compound; symmetry; case; functional; remark; highest phonon wavenumber at q = 0 (without LO–TO splitting) [cm⁻¹]
Ga2AlP2As; I-4m2; at 1 GPa; DFT-r2SCAN; without LO-TO splitting; 443